compound & case & functional & remark & result \\
\hline
Si(001)-(2×1) surface terminated with hydrogen except at the reaction site & band of the symmetric C-H stretch of CH3 bonded to Ge (one mode per cell) at the reacting site after the step SiH3CH3(g) → SiH3* + CH3* (at the two atoms of one dimer (bare Ge and bare Ge)), slab model with a cell area of 2.4 nm² & GGA-PBEsol & not checked against measurements; the product may have lower forms; rough, from few k-points & infrared intensity (per cell, summed over both in-plane directions) 0.0 km/mol \\
dissociation of adsorbed EtCp into cyclo[C(CHCH$_{3}$)CHCHCHCH]* and H* on the Rh(111) surface & - & rev-vdW-DF2 & not checked against measurements & reaction energy (each species adsorbed separately) -0.46 eV \\